formula; symmetry; case; theory; remark; E_surf [J/m2]; experiment
Zr₃MoC₄ (010) surface; C2/m; 6.5 Å film; PBEsol; -; 3.06; -
α-magnesium hydride (001) surface; -; 9.0 Å film; PET-MAD-S 1.6 (machine-learned potential); -; 0.80; -
Sn₂SSe (112̄0) surface; R3̄m; 8.3 Å film; PBEsol; -; 0.28; -
PdSeS (010) surface; Pca2₁; 17.1 Å film; optB88-vdW; doubtful: it includes the strain energy of another functional's geometry; 0.75; -
monoclinic cobalt monogermanide (100) surface; -; 16.9 Å film; MACE-MPA-0 (machine-learned potential); -; 1.71; -
IrPtGe₂ (100) surface; Pmn2₁; 5.5 Å film; SCAN; doubtful: it includes the strain energy of another functional's geometry; 1.73; -
Ti₂Co₄AgAl (100) surface; Cmmm; 12.1 Å film; PBE; doubtful: it includes the strain energy of another functional's geometry; 2.24; -
InGa2As3; Imm2; (100) surface, 8.2 Å film; PBE+D3(BJ); doubtful: it includes the strain energy of another functional's geometry; 0.72; -
TaNbP₂ (010) surface; Cm; 6.7 Å film; r2SCAN+rVV10; doubtful: it includes the strain energy of another functional's geometry; 3.01; -
rutile-type tungsten dioxide (100) surface; -; 15.0 Å film; WC; doubtful: it includes the strain energy of another functional's geometry; 1.64; -
NiCu₅ (010) surface; C2/m; 11.3 Å film; LDA; doubtful: it includes the strain energy of another functional's geometry; 2.14; -
C49 titanium disilicide (001) surface; -; 8.9 Å film; PET-MAD-S 1.6 (machine-learned potential); -; 1.87; -
NiAl₃ (nickel trialuminide); R3̄m; (112̄0) surface plane, 4.2 Å film; PBEsol; -; 1.49; -
IrCoNiSi6; Imm2; (100) surface, 5.7 Å film; CHGNet 0.3.0 (machine-learned potential); -; 0.88; -
InGaZnO4; R3m; (11-20) surface, 4.9 Å film; r²SCAN; -; 1.35; -
Sc₂S₃ (scandium(III) sulfide); C2/m; (010) surface plane, 16.4 Å film; r2SCAN+rVV10; doubtful: it includes the strain energy of another functional's geometry; 0.75; -
Cd (cadmium); Fm3̄m; (001) surface plane, 11.3 Å film; revPBE+D3(BJ); -; 1.04; Cd (phase not stated): mean surface energy = 0.675 J/m² (563 to 573 K)
alpha′-CoFe (110) surface; -; 10.1 Å film; PET-OMat-S (machine-learned potential); -; 2.31; -
Ta₂MoCo (110) surface; Fm3̄m; 6.7 Å film; rev-vdW-DF2; doubtful: it includes the strain energy of another functional's geometry; 2.82; -
Co₂ZrSi₂ (100) surface; I4/mmm; 3.7 Å film; SevenNet-l3i5 (machine-learned potential); -; 2.20; -
Al₃In (100) surface; I4/mmm; 8.4 Å film; LDA; doubtful: it includes the strain energy of another functional's geometry; 0.89; -
In₂GaAlO₆ (112̄0) surface; R3̄; 5.3 Å film; PBEsol; -; 0.93; -
MgSnSTe (112̄0) surface; R3m; 10.1 Å film; PBE; doubtful: it includes the strain energy of another functional's geometry; 0.30; -
W₂MoSiGe₅ (001) surface; C2; 6.7 Å film; revTPSS; doubtful: it includes the strain energy of another functional's geometry; 1.78; -